Computed values

formula, space group, system, method, calculated bandgap energy [eV]
InAl5P6, Cm, -2% uniaxial strain along [010], HSE06@PBE, 2.3